Calculated properties

DFT-PBEsol run on gold aluminum selenide (AuAlSe₂) [#84] finished: K0 = 15 GPa
r2SCAN+D3(BJ) run on In₃BN₂P₂ [#156] finished: DOS near EF (about ±0.2 eV) = 0.088 states/eV per atom
DFT-PBEsol run on intermetallic Mg₆Ag₂Pd [#164], using the Mg₆Rh₂Pd cell parameters finished: DOS near EF (about ±0.2 eV) = 0.281 states/eV per atom
DFT-r2SCAN run on SrBePH [P3m1] finished: softest optical mode frequency at q = 0 (negative if unstable) = 190.6 cm^-1
r2SCAN+D3(BJ)+SOC run on intermetallic CuInSn [#131] finished: volume per atom = 20.9 Å³ per atom
DFT-r2SCAN run on Rb2YGaBr6 [R-3], on the lattice of Rb2ScGaBr6 finished: direction-averaged optical dielectric constant = 3.495, direction-averaged n(0) = 1.869, linear birefringence (e-ray index minus o-ray index) = -0.035
PET-OMAD-S (machine-learned potential) run on zinc magnesium platinum antimonide (ZnMgPtSb) [#216] finished: ΔHf = -0.23 eV atom⁻¹
DFT-r2SCAN run on Hf₂Ti₂CN [#65] finished: calculated density = 9.305 g/cm3, mean nearest-neighbour distance = 2.154 Å, lattice parameter a = 7.033 Å, b-axis length = 7.605 Å, c-axis lattice parameter = 3.195 Å, Ti-site bond length averaged over the 3 nearest neighbours = 2.121 Å
PET-OMAD-S (machine-learned potential) run on ordered Hf₀.₂₅Zr₀.₇₅P [#221] finished: softest optical mode frequency at q = 0 (negative if unstable) = 71.75 cm^-1
DFT-HSE06 run on intermetallic MgYIr₂Ga₂ [#164], ε_biax = -1% in the (0001) plane finished: calculated bandgap = 0.00 eV
DFT-r2SCAN run on silver gold iodide (AgAuI₂) [#12] finished: direction-averaged optical dielectric constant = 4.984, direction-averaged n(0) = 2.232
DFT-HSE06 run on ordered Mg₀.₅Hg₀.₅Se [#160] finished: calculated bandgap = 1.12 eV
DFT-PBEsol run on indium tin oxide (In₄SnO₈) [#12], under uniaxial strain of -1.6% in the [001] direction (remark: without LO-TO splitting) finished: top zone-centre optical mode = 692 cm^-1
DFT (LDA) run on HfTiFe4 [F-43m] (remark: doubtful) finished: magnetization M = 0.96 Bohr magnetons per atom
DFT (LDA) run on sodium barium arsenide (NaBaAs) [#194] (remark: doubtful: it includes the strain energy of another functional's geometry) finished: ΔHf = -0.88 eV atom⁻¹
PBEsol+D3 run on LiH3S2 [C2/m] (remark: doubtful) finished: directionally averaged hole effective mass (harmonic mean) = 1.097 mₑ
optPBE-vdW run on cesium copper selenide (CsCuSe) [#63], under uniaxial strain of -1.2% in the [100] direction finished: volume per atom = 37.2 Å³ per atom
DFT-PBEsol run on lanthanum nitride (La₄N₃) [#221] finished: polycrystalline Poisson's ratio ν (Hill average) = 0.265, vL (polycrystal) = 5.186 km s⁻¹, polycrystalline shear wave velocity = 2.931 km s⁻¹, Debye temperature from elastic constants = 356.1 K
PET-OMAD-S (machine-learned potential) run on defect chalcopyrite ZnGa2Se4 [I-4] finished: mean phonon thermal conductivity κph at a temperature of 300 K = 6.379 W/(m K), lattice contribution to the thermal conductivity normal to the c axis at 300 K = 5.923 W/(m K), lattice thermal conductivity parallel to c (300 K) = 7.290 W/(m K), isotopically pure lattice thermal conductivity κ_pure at 300 K, averaged over x, y and z = 6.555 W/(m K)
DFT-PBEsol run on Fe₃Ni₃Sb₂As [#174] (remark: not the ground state) finished: polycrystalline Poisson's ratio ν (Hill average) = 0.383, vL (polycrystal) = 4.206 km s⁻¹, polycrystalline shear wave velocity = 1.831 km s⁻¹, Debye temperature from elastic constants = 256.0 K
GFN1-xTB (tight binding) run on ordered Ta₀.₁₂₅Nb₀.₈₇₅ [#123] finished: volume per atom = 18.8 Å³ per atom
optB88-vdW run on In₂Sb₂SeSTe₄ [#8] (remark: doubtful: it includes the strain energy of another functional's geometry) finished: ΔHf = -0.28 eV atom⁻¹
DFT-r2SCAN run on cesium gold hydride (Cs₂AuH₅) [#107] finished: calculated bandgap = 1.67 eV
DFT-PBEsol run on K₂SrSiO₄ [#121] finished: softest optical mode frequency at q = 0 (negative if unstable) = 13.32 cm^-1, direction-averaged optical dielectric constant = 2.889, direction-averaged n(0) = 1.700, linear birefringence (e-ray index minus o-ray index) = 0.059
MACE-MPA-0 (machine-learned potential) run on scandium dioxide [#2], under uniaxial strain of +1% in the [001] direction finished: E(ε) − E(0) = 0.290 meV/atom, uniaxial stress σ (positive in tension) = 0.834 GPa
DFT-PBEsol run on GeB₂Se₄ [#97] finished: ΔHf = -0.08 eV atom⁻¹
DFT-HSE06 run on lithium iron bromide (LiFeBr₄) [#65] finished: magnetization M = 0.00 Bohr magnetons per atom
LAK run on intermetallic Ba₂AuCu [#38] (remark: doubtful: it includes the strain energy of another functional's geometry) finished: ΔHf = -0.41 eV atom⁻¹
r2SCAN+rVV10 run on In₂Ga₃As₂Sb₃ [#160] finished: ΔHf = -0.23 eV atom⁻¹
SCAN0 run on indium aluminum telluride (InAlTe₃) [#11], using the BiAlTe₃ cell parameters finished: calculated bandgap = 1.88 eV
r2SCAN+rVV10 run on ordered K₂S₀.₅Se₀.₅ [#12] (remark: doubtful) finished: directionally averaged hole effective mass (harmonic mean) = 1.053 mₑ
r2SCAN+rVV10 run on LaFe2Si [C2/m] finished: calculated bandgap = 0.00 eV